| formula | symmetry | case | theory | remark | result |
|---|---|---|---|---|---|
| Nb2Mo2S3Se5 | Cm | - | MS-B86bl | - | theoretical band gap 0.00 eV |
| RhPt2CuNi4 | I4/mmm | - | LDA+SOC | - | magnetic moment 0.04 μB/atom |
| MgScPdNi | F-43m | Sc_Mg⁰, supercell size: 32 atoms, reference: pure elements | r2SCAN+rVV10 | - | formation energy -0.49 eV |
| PtSeTe | P-3m1 | Vac_Pt⁰ (next to 3 Se and 3 Te), 36 atoms per supercell | r2SCAN+D3(BJ) | - | density of states within about 0.4 eV of the Fermi level 0.340 states/eV per atom |
| Au4Cu4Ge | I4/mmm | - | PET-MAD-S 1.6 (machine-learned potential) | - | elastic constant C44 35.43 GPa; Poisson's ratio (Hill average) 0.424; longitudinal speed of sound in a polycrystal 3.329 km/s; transverse speed of sound in a polycrystal 1.212 km/s; elastic Debye temperature 166.0 K |
| Cd5HgO6 | C2/m | (010) surface plane, film 5.0 angstroms in thickness | GGA-PBEsol | - | work function 4.60 eV |
| Ca3WN3 | P63/m | - | PET-MAD-S 1.6 (machine-learned potential) | without LO-TO splitting | highest zone-center phonon 739 cm-1 |
| CaBi2O6 | P-31m | He_i⁰, supercell size: 27 atoms, reference: pure elements | r2SCAN meta-GGA | - | formation energy 0.71 eV |
| Zr2IrCo | Cmcm | - | r2SCAN meta-GGA | - | density of states within about 0.4 eV of the Fermi level 0.527 states/eV per atom; shear modulus (Hill average) 58.88 GPa; Young's modulus (Hill average) 158.8 GPa; Poisson's ratio (Hill average) 0.348; longitudinal speed of sound in a polycrystal 4.944 km/s; transverse speed of sound in a polycrystal 2.386 km/s |
| Sc4SiPS2 | - | (100) slab, around 10 angstroms thick, outermost scandium swapped out for aluminum | GGA-PBEsol | doubtful | density of states within about 0.2 eV of the Fermi level 0.256 states/eV per atom |
| 2H-tantalum diselenide | - | - | TASK | - | density of states within about 0.4 eV of the Fermi level 0.592 states/eV per atom |
| Ag3Al5 | P2/m | Al_i⁰, 32 atoms per supercell | HSE06 hybrid DFT | - | density of states within about 0.4 eV of the Fermi level 0.248 states/eV per atom |